DFT results

neutral Na atom interacting with a neutral Ta atom in vacuum, lowest state found, referenced to the free atoms; scalar-relativistic Hartree-Fock (remark: not checked against measurements; lacks spin-orbit coupling, which matters here); V(r = 1.5 Å): 13.69 eV; V(r = 1.6 Å): 9.693 eV; V(r = 1.8 Å): 5.275 eV; V(r = 2 Å): 3.134 eV; V(r = 2.2 Å): 1.764 eV; V(r = 2.4 Å): 0.950 eV
neutral Ar atom interacting with a neutral Hg atom in vacuum, lowest state found, referenced to the free atoms; scalar-relativistic LDA (remark: not checked against measurements); V(r = 3.5 Å): -0.050 eV